DFT results

At the one-shot HSE06 on r2SCAN+rVV10 orbitals and geometries level, a slab model of the orthorhombic Pca21 ZrO2 (001) surface (free-standing, 6 cation layers) (polar axis [001], 2 × (O → NH) per side per 27 Å², surfaces named by the polarization before relaxation) (remark: not checked against measurements; the film left that phase as it relaxed, and what it became depends on the search; sensitive to the arrangement of H; the k-mesh can miss a band edge) shows an ionisation potential at the positive polar surface of 6.12 eV, a VBM depth below the vacuum level of the negative polar face of 6.12 eV, an E_vac − E_CBM at the positive polar face of 1.76 eV, an electron affinity (negative polarization face) of 1.76 eV and a calculated band gap (counting any surface states) of 4.36 eV.

According to harmonic transition-state theory on RPBE//rev-vdW-DF2, the reaction Co(CO)2(NO)* → Co(CO)2* + NO* on Co/Si-terminated CoSi2(110) has a log10 of the forward rate constant in s⁻¹ at 200 °C of 8.4, a log10 of the forward rate constant in s⁻¹ at 300 °C of 9.2, a log10 of the forward rate constant in s⁻¹ at 400 °C of 9.8 and a log10 of the site-normalized backward rate constant in s⁻¹ at unit coverages, 300 °C of 6.2.